Simulation summary

r²SCAN ΔSCF on r²SCAN+rVV10 geometries run on clean (100) surface of germanium with p(2×2) ordering of buckled dimers, surface Ge atom (bonded to 3 Ge, and to O of the adsorbate; 0.4 Å below the adsorbate-free surface's top heavy atom) beside the adsorbed product of the step H2O → OH* + H* (H2O dissociates at a bond to H), θ = 0.78 nm⁻² (remark: a 3p hole stands in for the 3d one; the product may have lower forms) finished: binding energy Eb of the germanium 3d5/2 level with respect to the vacuum level of the surface without adsorbates (calibrated to one measured line) = 34.38 eV, XPS chemical shift of Ge 3d5/2 from the substrate component = 0.58 eV, initial-state contribution to the substrate-referenced germanium 3d5/2 binding-energy shift = 0.31 eV, final-state term of ΔEB(Ge 3d5/2) relative to the substrate peak = 0.27 eV